DFT results

With LAK on r2SCAN geometries, we obtain for Bi-doped Si$_3$Ge (P-4m2, 1.5×10²¹ cm⁻³, 12.5% of Ge sites substituted) (ordered alloy phase, periodic dopants in the neutral charge state, undoped r2SCAN lattice vectors, spin-orbit effects omitted) (remark: the same calculation in HSE06 missed its lab check; the Fermi level is uncertain; the sampled k-points may miss some valleys) a Fermi level with the valence band maximum set to zero of 1.263 eV.